First-principles data

the gas-phase dissociative ionization e⁻ + Cu(nacnac)(C2H4) → Cu(nacnac)⁺ + C2H4 + 2 e⁻, nacnac: N,N'-dimethyl-2,4-pentanediiminato by PBE0-D3(BJ)//ωB97X-D3(BJ) (remark: not checked against measurements) => thermochemical threshold energy at 0 K 8.04 eV
electron ionization of gaseous TaF5(OH2) with neutral loss of TaF5 to leave H2O⁺ and 2 free electrons by CCSD(T)//ωB97X-D3(BJ) (remark: not checked against measurements) => thermochemical threshold energy at 0 K 13.45 eV
gas-phase ion-pair formation e⁻ + PCl2(hmds) → PCl2⁻ + hmds⁺ (rearranged) + e⁻, hmds: bis(trimethylsilyl)amido by PBE0-D3(BJ)//ωB97X-D3(BJ) (remark: not checked against measurements) => thermochemical threshold energy at 0 K 7.69 eV
gas-phase dissociative electron attachment e⁻ + MoO2(NH2)(iPr-amd) → MoO2(iPr-amd)⁻ + NH2, iPr-amd: N,N'-diisopropylacetamidinato by ωB97M-V//ωB97X-D3(BJ) (remark: not checked against measurements) => thermochemical threshold energy at 0 K 1.50 eV
gas-phase dissociative electron attachment e⁻ + PdCp(OH) → Pd(OH)⁻ + Cp by CCSD(T)//ωB97X-D3(BJ) (remark: not checked against measurements; a ground state's spin is unsure) => thermochemical threshold energy at 0 K 0.93 eV
gas-phase DEA reaction AsH2(NiPr2) + e⁻ → AsH(NiPr2)⁻ + H by r2SCAN-D4//ωB97X-D3(BJ) (remark: not checked against measurements) => thermochemical threshold energy at 0 K 1.85 eV
gas-phase ion-pair formation e⁻ + Hf(CF3)(NMe2)3 → Hf(NMe2)3⁺ + CF3⁻ + e⁻ by ωB97M-V//ωB97X-D3(BJ) (remark: not checked against measurements) => thermochemical threshold energy at 0 K 7.30 eV
the gas-phase dissociative electron attachment e⁻ + Y(iPr)Cl2 → YCl2⁻ + iPr by PBE0-D3(BJ)//ωB97X-D3(BJ) (remark: not checked against measurements) => thermochemical threshold energy at 0 K 1.14 eV
dissociative ionization of gas-phase TeCl(NiPr2) by electron impact to give Te(NiPr2)⁺ + Cl + 2e⁻ by PBE0-D3(BJ)//ωB97X-D3(BJ) (remark: not checked against measurements; a ground state's spin is unsure) => thermochemical threshold energy at 0 K 9.85 eV
gas-phase ion-pair formation e⁻ + Hf(OMe)4(py) → Hf(OMe)4⁻ + pyridine⁺ + e⁻, py: pyridine by r2SCAN-D4//ωB97X-D3(BJ) (remark: not checked against measurements) => thermochemical threshold energy at 0 K 10.10 eV
gas-phase dissociative ionization e⁻ + S(OEt)2 → S(OEt) + OEt⁺ (rearranged) + 2 e⁻ by B2GP-PLYP-D3(BJ)//ωB97X-D3(BJ) (remark: not checked against measurements) => thermochemical threshold energy at 0 K 8.93 eV
gas-phase dissociative ionization of the NbF5–tetrahydrofuran complex to the THF radical cation, neutral NbF5 and 2 electrons, thf: tetrahydrofuran by ωB97M-V//ωB97X-D3(BJ) (remark: not checked against measurements) => thermochemical threshold energy at 0 K 10.41 eV
the gas-phase ion-pair formation e⁻ + SbMe2(NEt2) → SbMe(NEt2)⁺ + CH3⁻ + e⁻ by CCSD(T)//ωB97X-D3(BJ) (remark: not checked against measurements) => thermochemical threshold energy at 0 K 8.56 eV
gas-phase dissociative ionization e⁻ + PH(NEt2)2 → P(NEt2)2 + H⁺ + 2 e⁻ by r2SCAN-D4//ωB97X-D3(BJ) (remark: not checked against measurements) => thermochemical threshold energy at 0 K 16.62 eV
gas-phase dissociative ionization e⁻ + GeMe3(O2CH) → GeMe2(O2CH)⁺ + CH3 + 2 e⁻ by CCSD(T)//ωB97X-D3(BJ) (remark: not checked against measurements) => thermochemical threshold energy at 0 K 9.58 eV
the gas-phase dissociative ionization e⁻ + SiCl2(OtBu) → SiCl(OtBu)⁺ + Cl + 2 e⁻ by CCSD(T)//ωB97X-D3(BJ) (remark: not checked against measurements) => thermochemical threshold energy at 0 K 11.44 eV